Computed values

GaAs (F-43m) with O on 1.56% of the As sites (3.4×10²⁰ cm⁻³) (periodic array of neutral dopants, at the undoped r2SCAN lattice, no spin-orbit coupling) was studied in TASK on r²SCAN geometries (remark: not checked against measurements), where its CB velocity ratio (doped/undoped, corrected for zone folding, at the E_F expected for 1 e⁻ per dopant) equals 0.72, its Bloch character of the unfolded conduction band at the filling level for one electron per dopant atom equals 87 %, its contribution of oxygen orbitals to the conduction band at the hypothetical Fermi surface for one electron per dopant equals 3.0 % and its conduction-band character from the original atom on the dopant site before substitution, at the one-electron-per-dopant Fermi level equals 0.6 %.
Within DFT-HSE06, Sb at the Al position in alpha-Al2O3 (charge -3, spin 1/2, about C1 symmetry, nucleus: Al with 6 O at 1.82 to 1.99 Å, 4.65 Å from the atom with the most spin) (remark: this charge is never the stable one) is found to have an aluminum-27 nuclear quadrupole coupling eQV_zz/h of -4.13 MHz, an EFG asymmetry parameter η of 0.49, a spin density integrated over the atom's Voronoi cell of 0.008 electrons, a N_s↑ − N_s↓ in the atom's PAW sphere of 0.003 electrons, an integrated p spin density inside the atomic PAW sphere of 0.003 electrons and a N_d↑ − N_d↓ in the atom's PAW sphere of 0.001 electrons.
A C atom (in C10H10Co2O4; bonded to O and 2 Co, and to Ir of the surface) of reacted dicobalt hexacarbonyl tert-butylacetylene (split into C10H10Co2O4 (on Ir), CO (on Ir and O) and CO2 (with O from the slab, with no bond to the surface)) on Ir(111), with a quarter layer of O in fcc hollows (2×2) (coverage 0.98 per nm²) was studied in PBEsol ΔSCF on r²SCAN+rVV10 geometries (remark: its lab check passed, but had no case like this; other products may be lower), where its E_B(C 1s) (E_F = 0, calibrated to one experimental line) equals 285.56 eV.
Within r²SCAN+rVV10, a free-standing (101) film of 8 cation layers cut from polar orthorhombic (Pca21) Hf0.5Zr0.5O2 (polar axis c, Hf and Zr in alternate planes, with 1 × (O replaced by N on the positive face and H⁺ added on the negative face) per 37 Å² cell) (remark: not checked against measurements) is found to have an avg. O bond length (O CN = 2, positive polar face) of 2.01 Å, a mean net Bader charge of O coordinated to 2 metal atoms at the positive polar face of -1.29 e, an avg. O bond length (O CN = 3, positive polar face) of 2.15 Å and a mean net Bader charge of O coordinated to 3 metal atoms at the positive polar face of -1.33 e.
A vacancy of O next to a vacancy of O in monoclinic HfO2 (P21/c) (charge -3, spin 1/2, on the O site with 4 Hf at a mean 2.20 Å and the O site with 4 Hf at a mean 2.20 Å, about Ci symmetry, nucleus: O with 4 Hf at 2.12 to 2.28 Å, 2.28 Å from the atom with the most spin, mean of 2 alike) was studied in PBEsol on HSE06 geometries, where its Fermi contact hyperfine coupling a_iso of ¹⁷O equals -1.53 MHz, its ¹⁷O axial hyperfine parameter b with A∥ = a + 2b equals -1.69 MHz, its ¹⁷O nuclear quadrupole coupling e²Qq/h equals 0.54 MHz and its spin density integrated over the atom's Voronoi cell equals 0.023 electrons.
Within optB88-vdW//rev-vdW-DF2, the reaction Ta(NH)I2* → TaNI2* + H* on N-terminated ε-TaN(10-11) (remark: the same calculation in rev-vdW-DF2 missed its lab check) is found to have an activation energy from the adsorbed reactant of 1.08 eV.
A H–H defect pair (H_i–H_i) in Si2N2O (Cmc2_1) (energetically preferred configuration in each charge state) was studied in DD-r²SCAN (remark: not checked against measurements), where its relaxation volume in charge state 0 equals 5.6 Å³, its dE_f/dε for biaxial strain in the (001) plane, tension positive, q = 0 equals -90 meV/% and its strain coefficient of the formation energy for uniaxial stress along [100], tension positive, charge state q = 0 equals -11 meV/%.
Within rev-vdW-DF2 on r²SCAN+rVV10 geometries, one zirconium atom on an unsupported, defect-free monolayer of 1T-PtS2 (remark: not checked against measurements) is found to have an energy barrier for passing through the monolayer from its lowest-energy site of 2.81 eV.
Within rev-vdW-DF2//r²SCAN+rVV10, the reaction Ru(dmpd)2 → C14H21Ru* + H* (by C-H scission; Ru(dmpd)2 = bis(2,4-dimethylpentadienyl)ruthenium) at a full inhibitor layer of acetylacetone (enol) (bound by Hacac → C5H7O2* + ½ H2; 2.5 per nm²), less one molecule per cell, on bare Ru(0001) surface (supercell area of 1.57 nm²) (remark: not checked against measurements) is found to have a transition-state energy relative to the separated reactants of 0.02 eV, a ΔE‡ (from the adsorbed state) of 0.91 eV, an E_TS(inhibited) − E_TS(uninhibited), each at its best site of 2.97 eV and a ΔE, separated reactants → adsorbed products of -0.59 eV.
Within DFT-r2SCAN, substitutional Er in diamond (C) is found to have a nearest-neighbour Er–C distance, charge state -1 of 1.94 Å and a Δr(Er) from the lattice site, q = -1 of 0.11 Å.
Ga,Ta co-doped antipolar orthorhombic Pbca HfO2 with 12.5% Ga and 12.5% Ta on the cation sites (no applied stress, one SQS realization with cell contents Hf24Ga4Ta4O64) was studied in HSE06 on r²SCAN+rVV10 geometries (remark: not checked against measurements), where its theoretical E_g (counting any defect levels) equals 5.2 eV.
Within transition-state theory on optB88-vdW//r²SCAN+rVV10, the reaction [C6H6N]* + MoO2Cl2 → Cl* + [C6H6N]MoO2Cl at a full inhibitor layer of aniline (bound by aniline + OH* → C6H6N* + H2O; 2.7 per nm²) on amorphous MoO3 with 4.1 × 10¹⁴ OH/cm² (model of Mo native oxide) (surface cell area 1.46 nm², p = 10 Pa) (remark: not checked against measurements; an unconfirmed saddle; one patch of a glass that a learned potential made; with estimated vibrations) is found to have a log10 of the net rate per site in s⁻¹ at 250 °C, ignoring competing reactions of -4.4, a log10 of the net rate per site in s⁻¹ at 400 °C, ignoring competing reactions of -3.7 and a log10 of the net rate per site in s⁻¹ at 550 °C, ignoring competing reactions of -3.1.